compound, case, theory, remark, reaction energy per molecule relative to the uncoated surface and gas-phase molecules (negative = favorable) [eV], "areal reaction energy ΔE/A (uncoated surface and gas as reference, ΔE < 0 favorable) [eV/nm²]"
clean rutile SnO₂ (110) surface, "ordered monolayer of the thiol C12H10S (R-SH → RS* + H*, R = biphenyl-4-yl, H* on a surface anion), 3.11 molecules per nm², 2 per cell", rev-vdW-DF2, not checked against measurements; sensitive to the slab's thickness, -2.34, -7.3